* Rh2InGa (P4/mmm): r²SCAN interband ε2 (3 eV) 11, interband ε2 (5 eV) 6.2
* orthorhombic Sr5Ge2Te2 (Cmce): r²SCAN+rVV10 gap slope with pressure -12.9 meV/GPa, calculated gap slope with log volume 0.50 eV, calculated least direct gap slope with log volume 0.47 eV, hydrostatic bulk modulus 38.4 GPa
* monoclinic Mg(H2PO4)2·2H2O (P21/c): r²SCAN+rVV10 formation energy -1.77 eV per atom
* monoclinic C14H12Cl4Sn (C2/c): r²SCAN + spin-orbit coupling valence spin splitting 0.00 meV, valence spin splitting coefficient α 0.00 eV Å, conduction spin splitting 0.00 meV, conduction spin splitting coefficient α 0.00 eV Å
* monoclinic Zr2CoRhSb2 (Pm): r²SCAN mean Bader charge (Zr) 1.59 e, mean Bader charge (Co) -0.90 e, mean Bader charge (Rh) -1.32 e, mean Bader charge (Sb) -0.48 e
* Ag2TeS (P1): HSE calculated band gap 1.08 eV
* CaPdGaGe2 (I-4m2): r²SCAN volume 19.0 Å³ per atom
* monoclinic Mg4Ag3Zn2 (C2/m): r²SCAN plasma frequency 7.48 eV, rms Fermi velocity 12.1 ×10⁵ m/s, resistivity times mean free path 10.9 ×10⁻¹⁶ Ω m², lowest plasma frequency 7.20 eV, highest plasma frequency 7.64 eV, resistivity times mean free path along best axis 10.5 ×10⁻¹⁶ Ω m²